Calculated properties

Calculations on the reaction SiH4(g) → SiH3* + H* (dissociative adsorption; SiH3 goes to the C atom and H to the Si atom) at an atom of a step's edge and the lower terrace's nearest (bare C and bare Si) on 4H-SiC(0001) with single-bilayer steps and hydrogen passivation everywhere but the reaction site (2.62 nm² simulation cell) with r2SCAN+rVV10 yield a d_Si-C (new bond, final state) of 1.91 Å and a d_H-Si (new bond, final state) of 1.48 Å. Calculations on the etch step (*Si)3SiH + CF2(g) → (*Si)2SiH-CF2-*Si (CF2 inserting into the Si-Si back bond) on Si(111), with one H on each top Si atom (1.15 nm² cell) with r2SCAN+rVV10 yield a length of the new Si-C bond in the product (shorter of two) of 1.87 Å and a length of the new Si-C bond in the product (longer of two) of 1.97 Å.